compound  symmetry  functional  remark  energy of formation [eV per atom]  measured
Zr2HfCN2  P-3m1  r²SCAN  -  -1.68  -
Al3N2P  P3m1  GGA-PBEsol  -  -0.87  -
TlYSe2  I4/mcm  r²SCAN  -  -1.37  -
Ni3CdN  Pm-3m  PET-OMat-S (machine-learned potential)  -  -0.09  -
TiRu2Al  P4/mmm  PET-OMat-S (machine-learned potential)  -  -0.74  -
Al3PAs2  P3m1  TPSS  -  -0.54  -
MgZn2Se3  I-4m2  MS2  doubtful: it includes the strain energy of another functional's geometry  -0.88  -
calcium hexaboride  Pm-3m  LDA  doubtful: it includes the strain energy of another functional's geometry  -0.39  formation enthalpy -28.6 kcal/mol, or -0.177 eV/atom (298 K)
Ni2Ga3  P-3m1  LDA  doubtful: it includes the strain energy of another functional's geometry  -0.48  -
TaScS2  P-6m2  r2SCAN+SOC  -  -1.13  -
ordered SrMo0.5W0.5O4  I-4  r²SCAN  doubtful: it includes the strain energy of another functional's geometry  -2.84  -
RhAgCu2  P3m1  r²SCAN  -  0.14  -